Compound; Space group; System; Method; Remark; Result; expt.
NbMoAs2; Imm2; 1 + 1 superlattice; r2SCAN; -; bulk modulus K 184 GPa; -
rhombohedral As1 Ga4 P1 Sb2; No. 166; (2,2) superlattice; r2SCAN; doubtful: it includes the strain energy of another functional's geometry; heat of formation 0.02 eV per atom; -
Co2GaGe; Fm-3m; -; PBEsol+SOC; -; "DOS near EF (about ±0.4 eV) 0.544 states/eV per atom; largest local magnetic moment (spin contribution) 0.614 μ_B; largest orbital moment magnitude on any atom 0.026 μ_B"; -
MgAlY6C2; P4/mmm; 2 + 2 superlattice; N12; -; DOS near EF (about ±0.4 eV) 0.733 states/eV per atom; -
WZ GaAs; -; -; r²SCAN0; -; calculated band-gap energy 2.39 eV; GaAs (sphalerite, F-43m): band gap = 1.43 eV (at Γ)
orthorhombic Au1 Cs1 S1 Se1; No. 26; (2,2) superlattice; LDA; -; calculated band-gap energy 0.93 eV; -
BaAuGa; Pnma; -; PET-MAD-S 1.6 (machine-learned potential); -; volume 25.8 Å^3/atom; -
tetragonal Al2 Be8 Co1 Ir1; No. 115; (1,1) superlattice; M08-SO; -; calculated band-gap energy 2.66 eV; -